Computed values

In2Ga3AsBi4 in R3m by HSE06 => calculated Eg 0.0 eV